B<sub>2</sub>NP (R3m), -1% biaxial strain in the (0001) plane by LDA → lowest optical phonon at the zone centre (negative if imaginary) 294.2 cm⁻¹
L10 FeNi (P4/mmm), -1% biaxial strain in the (001) plane by EAM (force field) → lowest optical phonon at the zone centre (negative if imaginary) 365.9 cm⁻¹
RbBr<sub>2</sub>Cl (P4/mmm) by PET-MAD-S 1.6 (machine-learned potential) → lowest optical phonon at the zone centre (negative if imaginary) -25.55 cm⁻¹
Pd<sub>5</sub>Ni<sub>4</sub>Co (P-6m2) by PET-OMat-S (machine-learned potential) → lowest optical phonon at the zone centre (negative if imaginary) 32.66 cm⁻¹
SnGe<sub>13</sub> (Cm) by GFN1-xTB (tight binding) → lowest optical phonon at the zone centre (negative if imaginary) 40.12 cm⁻¹
InCu<sub>2</sub>AlO<sub>4</sub> (P-3m1), -1.6% biaxial strain in the (0001) plane by PBEsol → lowest optical phonon at the zone centre (negative if imaginary) 48.62 cm⁻¹
NbTiHf<sub>2</sub>N<sub>4</sub> (Cmmm) by SevenNet-0 (machine-learned potential) → lowest optical phonon at the zone centre (negative if imaginary) -80.51 cm⁻¹
PtReS<sub>4</sub> (P2/m) by LDA → lowest optical phonon at the zone centre (negative if imaginary) 102.7 cm⁻¹